Computed values

learned potential, on a structure that it relaxed and DFT didn't predicts that the TiFe11Ni12O32 (01-12) surface (R-3m, no. 166) has an adsorption energy of O by a learned potential, on a structure that it relaxed and DFT didn't of 2.22 eV, an adsorption energy of OH by a learned potential, on a structure that it relaxed and DFT didn't of 0.09 eV and an adsorption energy of OOH by a learned potential, on a structure that it relaxed and DFT didn't of 3.43 eV.
learned potential, on a structure that it relaxed and DFT didn't gives the NaAs (100) surface (P21/c, no. 14) an adsorption energy of O by a learned potential, on a structure that it relaxed and DFT didn't of 0.12 eV, an adsorption energy of OH by a learned potential, on a structure that it relaxed and DFT didn't of 0.42 eV and an adsorption energy of O less that of OH by a learned potential, on a structure that it relaxed and DFT didn't of -0.30 eV.